First-principles data

| Crystal | Symmetry | Case | Functional | Remark | Binding energy to the dislocation (positive = attractive) at a Fermi level 0.17 eV above the VBM [eV] | Binding energy to the dislocation (positive = attractive) at a Fermi level 1.08 eV above the VBM [eV] |
|---|---|---|---|---|---|---|
| GaAs | F-43m | Zn interstitial at the Ga core of the perfect 60° dislocation, Burgers vector 1/2⟨110⟩, line along ⟨110⟩, glide plane (111), core structure: glide set, with a 5/7 ring and a single period, one defect per 16.0 Å of line | HSE06 on r²SCAN geometries | the same calculation in r2SCAN missed its lab check in Si; the core shifts or is rebuilt, so it depends on the defects' spacing | 0.29 | 2.13 |